Calculated properties

Ca2C4N4SeS3 in P1 was studied in GGA-PBEsol, where its ΘD (elastic) equals 338.7 K.

zinc-blende GaSb in F-43m (+2.25% shear strain between [110] and [001]) was studied in r²SCAN, where its average nearest-neighbor distance equals 2.643 Å, its min. Ga–1NN distance equals 2.643 Å and its distance from Ga to its farthest first-shell neighbor equals 2.668 Å.

Within GGA-PBEsol, Fe2PbS4 in I4/m (remark: doubtful: the gap is so narrow that the bands may be inverted) is found to have a directionally averaged hole effective mass (harmonic mean) of 0.627 m0.

Within GGA-PBEsol, SrCaAlNbO6 in F-43m is found to have an E_f of -3.07 eV/atom.

AuBa2As in R-3m (on the lattice of Ba2AuP) was studied in GW (G0W0@r2SCAN), where its calculated minimum direct energy gap equals 0.967 eV.

TaP in I4_1md (-1.6% uniaxial strain along [110]) was studied in GGA-PBEsol, where its total energy per atom referenced to zero strain equals 5.368 meV/atom and its uniaxial stress (tension positive) equals -6.982 GPa.

Within r²SCAN, Pt2Zr3 in P-3m1 is found to have a D(E) averaged from about 0.2 eV below to about 0.2 eV above EF of 0.947 states/eV per atom.

PdRuGe2 in P4/mmm was studied in r2SCAN-L, where its cell volume per atom equals 14.9 A^3/atom.